{"compound": "a-InGaZnO4 at a low density of 4.75 g/cm³", "system": "O atom (bonded to 1 In and 3 Zn; to 1 In and 2 Zn without the defect; 3.37 Å from the defect) at two interstitial H from a split H2 (charge 0; as one H on metal and a hydroxyl; the metals nearest to either H are Zn at 1.9 Å, In at 1.9 Å, Ga at 2.4 Å, In at 2.5 Å and Zn at 3.2 Å)", "method": "r²SCAN", "remark": "such values missed their lab check; a learned potential made the glass", "¹⁷O NMR quadrupolar coupling parameter C_Q [MHz]": -1.03, "EFG tensor asymmetry": 0.54}
{"compound": "inward migration of N at the ScSi(010) surface with Sc termination", "system": "axes c < a < b, the most weakly bound atom of an adsorbed layer of 10.3 N atoms/nm² (6 per cell), with the others left on the surface, from its most stable site on the surface to that up to 2.15 Å deep", "method": "RPBE + harmonic transition-state theory on rescaled rev-vdW-DF2 geometries and vibrations", "remark": "not checked against measurements", "base-10 logarithm of the rate constant in s⁻¹ at 200 °C": -3.6, "base-10 logarithm of the rate constant in s⁻¹ at 300 °C": -0.7, "base-10 logarithm of the rate constant in s⁻¹ at 400 °C": 1.3}
{"compound": "Zr2Al2O7 with an amorphous structure", "system": "reaction Zr-O + H2 → Zr-H + H-O of one molecule with one Zr-O bond, at one 2.17 Å bond picked as typical, with the attacked Zr bonded to 7 O, and the leaving O to 1 Al and 2 Zr at angles of 97° and 107° to the bond", "method": "PBE0-D3(BJ) on r²SCAN+rVV10 geometries", "remark": "not checked against measurements; a learned potential made the glass; the search is unsure in glasses with a metal", "pre-reaction complex (PRC) formation energy from the free gas molecule and the empty glass host [eV]": 0.44}
{"compound": "Hf2Si2O5N2 with an amorphous structure", "system": "reaction Si-O + HCl → Si-Cl + H-O of one molecule with one Si-O bond, at one 1.61 Å bond picked for a low transition state, with the attacked Si bonded to 3 O and 1 N, and the leaving O to 2 Si at an angle of 176° to the bond, in the product", "method": "r²SCAN+rVV10", "remark": "a learned potential made the glass; the attacked bond doesn't fully break", "Bader charge on Si at the site of attack [e]": 3.15, "QTAIM charge of the leaving O atom [e]": -1.54, "Bader charge on the Cl atom of the molecule [e]": -0.76, "q_Bader(transferred H) [e]": 0.66}
{"compound": "a-In-Ga-O (cation ratio In:Ga = 1:5)", "system": "12 O atoms (those within 4 Å of the defect) at interstitial H (charge -1; as H on metal; nearest metals Ga at 1.5 Å, Ga at 2.3 Å, Ga at 2.9 Å, Ga at 3.3 Å and In at 3.4 Å)", "method": "r²SCAN", "remark": "not checked against measurements; a learned potential made the glass; usually not the lowest form at this charge; without the cell's charged background, about 0.2 eV higher per unit of positive charge", "mean initial-state ΔEB(O 1s) relative to the same atoms with no defect [eV]": -0.08}
{"compound": "uncovered β-Ga2O3 (010) surface", "system": "ordered monolayer of the alcohol C4H10O (R-OH → RO* + H*, R = butyl, H* on a surface anion)", "method": "r²SCAN+rVV10 on rev-vdW-DF2 geometries", "remark": "not checked against measurements; the uncoated surface has a lower, rebuilt form; a small difference, which magnifies errors; at one density or more, includes a rearrangement of the surface", "ΔE per added molecule (1.46 → 2.91 molecules/nm², ΔE < 0 favorable) [eV]": -2.1, "ΔE per added molecule (2.91 → 4.37 molecules/nm², ΔE < 0 favorable) [eV]": -1.8}
{"compound": "amorphous In-Ga-Zn oxide (In:Ga:Zn = 1:1:4)", "system": "O atom (neighbours Zn at 1.88 Å (which has 4 O), In at 2.06 Å (3 O), In at 2.14 Å (5 O); 2.91 Å from the defect) at an O vacancy with one H 3.6 Å away (charge 0; as H on metal; the missing O was bonded to 2 In and 2 Zn; the metals nearest to the vacant site are In at 1.9 Å, In at 2.2 Å, Zn at 2.3 Å, Zn at 2.5 Å and In at 3.5 Å)", "method": "LAK on r²SCAN geometries", "remark": "not checked against measurements; a learned potential made the glass; it may ionize in a larger cell; this form is never the stable one in HSE06", "contact hyperfine parameter for O-17 [MHz]": -63.2, "oxygen-17 principal hyperfine parameter A of smallest magnitude [MHz]": -51.4, "intermediate-magnitude principal component of the oxygen-17 hyperfine interaction [MHz]": -51.7, "¹⁷O hyperfine principal value (largest in magnitude) [MHz]": -86.6}
{"compound": "amorphous In-Ga oxide (In:Ga = 3:1)", "system": "O atom (bonded to 3 In and 1 Ga; 3.54 Å from the defect) at interstitial H (charge +1; as a hydroxyl; nearest metals In at 2.4 Å, In at 2.6 Å, In at 2.6 Å, In at 2.8 Å and In at 2.9 Å)", "method": "HSE06 on r²SCAN geometries", "remark": "such values missed their lab check; a learned potential made the glass", "¹⁷O NMR quadrupolar coupling parameter C_Q [MHz]": -1.12}
{"compound": "Pd at the [-111] Σ13 (431) symmetric tilt grain boundary in bcc Mo", "system": "one solute atom per 1.01 nm²", "method": "RPBE", "remark": "only its sign in r2SCAN was checked against measurements", "Rice-Wang change in work of separation per solute atom, solute at its most stable site on either fracture surface (negative if embrittling) [eV]": -0.98}
{"compound": "c-indium oxide", "system": "interstitial H atom complexed with the O self-interstitial, net spin 1 μB at charge 0 and 0 μB at charge -1", "method": "HSE", "remark": "one charge is never the lowest (negative U)", "ΔQ (0/-1) [amu^½ Å]": 3.99, "maximum ionic displacement between the 0 and -1 charge states [Å]": 0.20}
{"compound": "MgZn7Se8", "space_group": "F-43m", "system": "Ba on Mg's site, an ordered alloy", "method": "HSE", "remark": "this charge state isn't settled", "dNN(Ba–Se) at q = +2 [Å]": 2.98, "barium displacement from the lattice site in the +2 charge state [Å]": 1.65, "dNN(Ba–Se) at q = 0 [Å]": 2.92, "barium displacement from the lattice site in the 0 charge state [Å]": 0.82}
{"compound": "ZrO2(-111) (monoclinic, hydroxylated, 4.5 bridging OH/nm²)", "system": "band of the Hf-Cl stretch of Cl bonded to Hf (mixed with the Hf-O stretch of O bonded to Hf and three Zr; one mode per cell) at the reacting site after the step O-H* + O-HfCl3* → (O)2HfCl2* + HCl (earlier: HfCl4 binds at O-H and loses Cl as HCl), 1.3 nm² cell", "method": "r²SCAN+rVV10", "remark": "not checked against measurements; the product may have lower forms; less sure, as it couples to atoms that were held", "IR intensity per cell from the dynamic dipole normal to the surface [km/mol]": 54}
{"compound": "molybdenum phosphide", "space_group": "P-6m2, No. 187", "system": "freestanding (11-20) thin film (t = 0.65 nm), 4 atomic layers, with 5.6 O atoms/nm² adsorbed in an ordered layer on the top face", "method": "PBEsol on rescaled r²SCAN geometries", "remark": "not checked against measurements", "adsorption energy per O atom relative to ½ O2 (negative = bound, no ZPE) [eV]": -3.29}
{"compound": "amorphous Al2O3 on amorphous InGaZnO4", "system": "O atom (bonded to 1 H at 0.97 Å and 1 Sn at 1.96 Å with an angle of 109°; bonded to the added H and Sn; 1.1 Å into the amorphous InGaZnO4 from the interface) at Sn on Ga's site with added H (charge +2; 1.1 Å into the amorphous InGaZnO4 from the interface) in a stack", "method": "PBEsol ΔSCF on HSE06 geometries", "remark": "atoms' shifts narrowly missed their lab check; one small model of the interface; includes a wider rearrangement of the stack", "EB(O 1s, with defect) − EB(O 1s, same atom without defect) [eV]": 1.15, "O 1s chemical shift due to initial-state effects, relative to the same atom in the defect-free system [eV]": 0.64, "final-state contribution to the O 1s core-level shift relative to the same atom without the defect [eV]": 0.51}
{"compound": "surface reaction MoO2Br2(ads) + SiH3(ads) → MoO2Br(ads) + SiH3Br(ads) on Si-terminated Mo5Si3(110)", "method": "optB88-vdW//rev-vdW-DF2", "remark": "the same calculation in rev-vdW-DF2 missed its lab check; a much lower path may exist; further bonds break past the saddle", "E_act vs. separately adsorbed reactants [eV]": 1.99}
{"compound": "first saddle point for oxidation of the Si-Si bond of Si(SiH3)(OH)2-SiH3, a cluster model of silicon, by the HO2⁻ anion in water", "system": "no further explicit waters, etchant at 1 mol/L, multistep oxidation; at this point: Si-O forms and H transfer", "method": "ωB97M-V/SMD//B3LYP-D4", "Si-Si WBO (bond to leaving group)": 0.89, "IAO-derived charge of the silicon center [e]": 1.11, "IAO charge on the leaving Si [e]": 0.28, "WBI of the forming Si–O bond": 0.15}